Simulation summary

wurtzite aluminum nitride(10-10) surface, 8.1 Å film by DFT-PBEsol -> EA 3.1 eV [lab value: AlN (wurtzite, P63mc): electron affinity = 1.9 eV (298 K)]
2H-tin disulfide (space group P-3m1), two-dimensional crystal, 1 layer by LAK -> EA 5.0 eV [lab value: SnS2 (P-3m1): electron affinity = 4.16 eV (single crystal, 300 K, slight surface contamination, possible band bending, XPS and IPES)]
wurtzite mercury telluride(10-10) surface, 16.0 Å film by DFT-HSE06 -> EA 4.4 eV [lab value: HgTe (F-43m): electron affinity = 5.5 eV]
AgP2VSe6 (space group C2), sheet, 2 layers by HSE03 (remark: doubtful: this k-mesh is coarse for a metal) -> EA 4.5 eV
Pb₃Se₂Te(010) surface (space group P2₁/m), 8.8 Å film by HSE06@PBE -> EA 3.6 eV
zinc-blende indium nitride(110) surface, 5.3 Å film by DFT-PBEsol -> EA 4.6 eV [lab value: InN (P63mc): electron affinity = 5.7 eV]
In₂PSb(11-20) surface (space group R3m), 6.7 Å film by DFT-PBE -> EA 4.4 eV
cubic elpasolite Rb₂KCrF₆(110) surface, 9.5 Å film by DFT-PBE -> EA 2.3 eV
Li₂TaNbO₆(11-20) surface (space group R-3), 7.7 Å film by HSE06@PBE -> EA 3.4 eV
In₃P₂As(100) surface (space group Imm2), 4.2 Å film by DFT-PBEsol -> EA 3.7 eV
tetradymite-type Sb₂SeTe₂ (space group R-3m), two-dimensional crystal, 1 layer by DFT (LDA) -> EA 4.5 eV
HfSeS (space group Cm), two-dimensional crystal, 2 layers by MS2 -> EA 5.1 eV